Crystal & Symmetry & Case & Theory & Remark & Result & observed \\
\hline
tetragonal Sr$_{2}$CuO$_{2}$F$_{2}$ & No. 139 & - & SevenNet-l3i5 (machine-learned potential) & - & mean atomic volume 14.6 Å3/atom & - \\
MgBiSe2Br & C2/m & - & GGA-PBEsol & without LO-TO splitting & highest optical phonon frequency at Γ 284 cm⁻¹ & - \\
hexagonal ScMo$_{2}$B$_{6}$ & No. 191 & - & GGA-PBEsol & - & elastic stiffness c33 368.2 GPa; elastic stiffness c44 224.4 GPa; Hill-averaged Poisson ratio 0.219; longitudinal wave speed c$_{L}$ in a polycrystal 9.277 km s⁻¹; polycrystalline shear wave velocity 5.562 km s⁻¹; Debye temperature from elastic wave velocities 887.4 K & - \\
orthorhombic ordered SrRu$_{2}$Si$_{1.5}$Ge$_{0.5}$ & No. 38 & - & PET-OMat-S (machine-learned potential) & - & shear modulus (VRH average) 58.20 GPa; modulus of elasticity (Hill average) 137.6 GPa; highest zone-center phonon frequency of the computed cell 391.0 cm⁻¹; enthalpy of mixing ΔH$_{mix}$ from the I4/mmm end members SrRu$_{2}$Ge$_{2}$ and SrRu$_{2}$Si$_{2}$ -1.568 meV per atom; Hill-averaged Poisson ratio 0.182; longitudinal wave speed c$_{L}$ in a polycrystal 4.803 km s⁻¹ & - \\
rhombohedral In$_{4}$Al$_{3}$Sb$_{7}$ & No. 160 & - & r²SCAN & - & mean atomic volume 32.7 Å3/atom & - \\
rhombohedral InAlO$_{3}$ & No. 160 & +1% axial strain in the [11$\bar{2}$0] direction & PET-OMAD-S (machine-learned potential) & - & κ$_{l}$,avg (300 K) 24.25 W/mK; lattice thermal conductivity κ$_{⊥}$ (normal to c) at room temperature 26.09 W/mK; c-axis lattice thermal conductivity at room temperature 20.56 W/mK; average κ$_{L}$ at room temperature (isotopically pure) 24.29 W/mK & - \\
Mg2Ta2O7 & C2/m & - & GGA-PBEsol & - & static dielectric constant κ 14.0 & - \\
tetragonal Nb$_{2}$MoAl & No. 131 & - & LDA & - & N(E) within ~0.2 eV of E$_{F}$ 1.137 states/eV per atom & - \\
trigonal SrMgS$_{2}$O$_{8}$ & No. 164 & - & PBEsol+D3(BJ) & doubtful: it includes the strain energy of another functional's geometry & enthalpy of formation -2.23 eV/atom & - \\
SrCu2F6 & P-31m & on the lattice of SrNi2F6 & r²SCAN & - & mean distance to the closest neighbouring atom 2.052 angstrom; mean distance d$_{avg}$ of the 6 nearest atoms from the Cu site 2.003 angstrom & - \\
cubic Na$_{2}$BiIO$_{6}$ & No. 225 & - & r2SCAN+D4 & - & theoretical E$_{g}$^dir 2.563 eV & - \\
Al2S2BrI & Pmm2 & - & r2SCAN+D4 & - & mean atomic volume 24.5 Å3/atom & - \\
cubic Pd$_{2}$AlSn$_{3}$ & No. 224 & - & GGA-PBEsol & - & enthalpy of formation -0.45 eV/atom & - \\
tetragonal hafnium dioxide & - & [001], [110] shear strain component = +5.4% & HSE06+BSE & - & binding energy E$_{bind}$ of the lowest momentum-direct exciton 0.411 eV; refractive index at λ = 589 nm from the Bethe–Salpeter equation 2.239 & unstrained HfO2 (phase not stated): refractive index 1.95 (infrared) \\
tetragonal MoAgNi$_{2}$ & No. 119 & - & HSE & - & K$_{0}$ 209 GPa & - \\
6H-silicon carbide & No. 186 & - & GGA-PBEsol & - & static dielectric constant κ 10.6 & static permittivity 9.7 (6H, 298 K) \\